Calculated properties

[GGA-PBEsol] single Al atom adsorbed on Ir(110): adatom–surface-atom exchange energy = 0.349 eV
[r2SCAN+rVV10] individual gold atom adsorbed on the (110) surface of copper under an equibiaxial compressive strain of 3%: adatom–surface-atom exchange energy = 0.182 eV
[GGA-PBEsol] single Ge atom adsorbed on Mo(100): adatom–surface-atom exchange energy = 1.077 eV
[r2SCAN+rVV10] single Co atom adsorbed on Mg(0001): adatom–surface-atom exchange energy = -0.981 eV
[r2SCAN+rVV10] a single W adatom on Al(111) under 3% of biaxial tension (remark: functionals disagree on its spin): adatom–surface-atom exchange energy = -2.535 eV
[GGA-PBEsol] a single Co adatom on Ti(0001) (remark: the adatom is metastable, as it's lower once it enters or rearranges the surface; the program warned about an electronic state; functionals disagree on its spin): adatom–surface-atom exchange energy = -0.328 eV
[RPBE] single Sb atom adsorbed on Ni(100): adatom–surface-atom exchange energy = 0.952 eV